Q: What does PBEsol+D3(BJ) give for a freestanding sheet of bismuth telluride (Bi2Te3) (R-3m, No. 166) (2-layer-thick film)?
A: The electron effective mass is 0.08 mₑ.

Q: What does PBE give for a freestanding sheet of ZrPtSe2Te2 (Pm, No. 6) (2-layer-thick film) (remark: doubtful)?
A: The E_vac − EF is 4.83 eV.

Task: estimate the PBEsol result for TaVZr2C2N2 (Pm, No. 6).
Answer: magnetic moment per atom 0.06 μB/atom

Q: What does LDA give for a Bi dopant on a Mo site in MoVS2Se2 (P3m1, No. 156) (substitution level 1/4)?
A: The mean density of states in a window of roughly ±0.4 eV centred on EF is 0.598 states/eV per atom, the DOS spin polarization near EF is -7.86 %, the cell spin magnetic moment is 1.594 μB and the maximum site-projected spin moment is 0.399 μB.